Computed values

compound & system & method & remark & ¹⁷O QCC (C_Q) [MHz] \\
\hline
amorphous InGaZnO4 (cooled at 3 K/ps) & O atom (bonded to 1 In, 1 Ga and 1 Zn; to 1 In, 1 Ga and 2 Zn without the defect; 2.25 Å from the defect) at an O vacancy (charge +2; the missing O was bonded to 1 In, 1 Ga and 2 Zn; nearest metals Zn at 2.2 Å, In at 2.5 Å, Ga at 2.7 Å, Zn at 3.0 Å and In at 3.5 Å) & LAK on r²SCAN geometries & such values missed their lab check; a learned potential made the glass; includes a lasting rearrangement of the glass & -1.90 \\